HSE06 predicts that monoclinic Ga₅IrSi₃O₁₅ [P2₁/m, monoclinic] (carriers: both) has an effective mass m* of electrons along the axis of smallest mass from the HSE06 hybrid functional of 0.36 mₑ, a HSE06 electron effective mass along the heaviest direction of 0.44 mₑ, an assured conduction-band density of states effective mass at the HSE06 level of 0.40 mₑ, an electron Fermi-surface complexity factor calculated with the HSE06 hybrid functional of 1, an assured electron complexity factor (HSE06) of 1 and a minimum vertical separation between the two lowest conduction bands near the CBM (HSE06) of 0.84 eV.
HSE06 predicts that monoclinic Mg₃Ga₂SnO₈ [P2/m, monoclinic] (carriers: electrons) has an effective mass m* of electrons along the axis of smallest mass from the HSE06 hybrid functional of 0.28 mₑ, a HSE06 electron effective mass along the heaviest direction of 0.36 mₑ, an assured conduction-band density of states effective mass at the HSE06 level of 0.31 mₑ, an electron Fermi-surface complexity factor calculated with the HSE06 hybrid functional of 1, an assured electron complexity factor (HSE06) of 1 and a minimum vertical separation between the two lowest conduction bands near the CBM (HSE06) of 2.4 eV.
HSE06 gives triclinic BeSi₄O₉ [P-1, triclinic] (carriers: electrons) an effective mass m* of electrons along the axis of smallest mass from the HSE06 hybrid functional of 0.53 mₑ, a HSE06 electron effective mass along the heaviest direction of 0.56 mₑ, an assured conduction-band density of states effective mass at the HSE06 level of 0.54 mₑ, an electron Fermi-surface complexity factor calculated with the HSE06 hybrid functional of 1, an assured electron complexity factor (HSE06) of 1 and a minimum vertical separation between the two lowest conduction bands near the CBM (HSE06) of 1.6 eV.
HSE06 gives Cu2MgAl3PS5 [P-4] (carriers: both) an effective mass m* of electrons along the axis of smallest mass from the HSE06 hybrid functional of 0.34 mₑ, a HSE06 electron effective mass along the heaviest direction of 3.28 mₑ, an assured conduction-band density of states effective mass at the HSE06 level of 0.59 mₑ, an electron Fermi-surface complexity factor calculated with the HSE06 hybrid functional of 1.3, an assured electron complexity factor (HSE06) of 1.3 and a minimum vertical separation between the two lowest conduction bands near the CBM (HSE06) of 0.13 eV.
HSE06 predicts that monoclinic Ga₄Al₂O₉ [C2/m, monoclinic] (carriers: electrons) has an effective mass m* of electrons along the axis of smallest mass from the HSE06 hybrid functional of 0.31 mₑ, a HSE06 electron effective mass along the heaviest direction of 0.34 mₑ, an assured conduction-band density of states effective mass at the HSE06 level of 0.32 mₑ, a minimum vertical separation between the two lowest conduction bands near the CBM (HSE06) of 2.69 eV and a smallest vertical energy difference, up to 5 eV, between the electron band and the next band near the conduction band edge in HSE06 of 2.69 eV.
HSE06 gives monoclinic Ga₄Ge₃O₁₂ [C2/m, monoclinic] (carriers: electrons) an effective mass m* of electrons along the axis of smallest mass from the HSE06 hybrid functional of 0.26 mₑ, a HSE06 electron effective mass along the heaviest direction of 0.32 mₑ, an assured conduction-band density of states effective mass at the HSE06 level of 0.28 mₑ, an electron Fermi-surface complexity factor calculated with the HSE06 hybrid functional of 1, an assured electron complexity factor (HSE06) of 1 and a minimum vertical separation between the two lowest conduction bands near the CBM (HSE06) of 2.25 eV.
HSE06 predicts that tetragonal CdSb₂O₄ [P4₂/mbc, tetragonal] (carriers: electrons) has an effective mass m* of electrons along the axis of smallest mass from the HSE06 hybrid functional of 0.85 mₑ, a HSE06 electron effective mass along the heaviest direction of 0.87 mₑ, an assured conduction-band density of states effective mass at the HSE06 level of 0.81 mₑ, an electron Fermi-surface complexity factor calculated with the HSE06 hybrid functional of 0.9, an assured electron complexity factor (HSE06) of 0.9 and a minimum vertical separation between the two lowest conduction bands near the CBM (HSE06) of 0.27 eV.
HSE06 predicts that monoclinic BaMg₃Al₂Ge₂O₁₀Cl₂ [C2, monoclinic] (carriers: electrons) has an effective mass m* of electrons along the axis of smallest mass from the HSE06 hybrid functional of 0.38 mₑ, a HSE06 electron effective mass along the heaviest direction of 0.42 mₑ, an assured conduction-band density of states effective mass at the HSE06 level of 0.39 mₑ, an electron Fermi-surface complexity factor calculated with the HSE06 hybrid functional of 1, an assured electron complexity factor (HSE06) of 1 and a minimum vertical separation between the two lowest conduction bands near the CBM (HSE06) of 1.45 eV.